Simulation summary

Task: estimate the GGA-PBEsol result for a (10-10)-oriented surface of Sr6SiSn2 (P-62m) (22.4 Å film).
Answer: work function 2.42 eV

Q: What does r²SCAN give for a (100)-oriented surface of ScFe4As2 (P4_2/mnm) (3.5 Å film) (remark: doubtful)?
A: The work function is 4.45 eV.

Task: estimate the HSE result for the (110) surface of Co2PtNi2 (I4/mmm) (5.5 Å film) (remark: doubtful: the run may have ended in a false, metastable or unconverged electronic or spin state).
Answer: work function 4.69 eV

Q: What does GGA-PBEsol give for the (100) surface of Ru3RhAl4 (I4/mmm) (10.5 Å film)?
A: The work function is 4.83 eV.

Task: estimate the HSE result for the (001) surface of Ca8PN4 (F-43m) (15.7 Å film).
Answer: work function 1.99 eV

Q: What does rev-vdW-DF2 give for a (11-20)-oriented surface of Ta3W2Mo (P3m1) (9.1 Å film)?
A: The work function is 5.02 eV.

Q: What does GGA-PBEsol give for a thin film exposing the (110) face of Mg3Ir2Ag (about 11 Å thick (on the ordered crystal's own axes), with Pd for the outermost Ag)?
A: The work function is 4.39 eV.

Task: estimate the r2SCAN+SOC result for a (11-20)-oriented surface of Hf4C3 (R-3m) (6.5 Å film).
Answer: work function 3.19 eV

Task: estimate the HSE12s result for a (101)-oriented surface of Ti4WGe3 (I4/mcm) (11.3 Å film).
Answer: work function 3.93 eV

Q: What does GGA-PBEsol give for a (11-20)-oriented surface of Sc4GaGeC2 (P-6m2) (8.2 Å film)?
A: The work function is 2.95 eV.

Experiment gives Nb (bcc, Im-3m) a work function of 4.3 eV.
Task: estimate the r2SCAN+rVV10 result for a (10-10)-oriented surface of niobium metal (P6_3/mmc) (14.1 Å film).
Answer: work function 4.07 eV

Q: What does r2SCAN+rVV10 give for a (10-10)-oriented surface of Rh2Co (P-3m1) (6.8 Å film)?
A: The work function is 4.76 eV.

Q: What does r2SCAN+D3(BJ) give for a (100)-oriented surface of SrRh2SiAs (I4mm) (4.1 Å film)?
A: The work function is 3.88 eV.

Task: estimate the GGA-PBEsol result for a thin film exposing the (0001) face of Pt3Au2 (about 12 Å thick ({111} on the underlying cubic axes), with Ni for the outermost Pt).
Answer: work function 5.00 eV

Task: estimate the r2SCAN+rVV10 result for a (11-20)-oriented surface of CaYTeSe (R3m) (8.4 Å film).
Answer: work function 2.81 eV

Task: estimate the HSEsol result for a (001)-oriented surface of ε-Cu3Sn (Pmmn) (4.8 Å film) (remark: doubtful).
Answer: work function 4.59 eV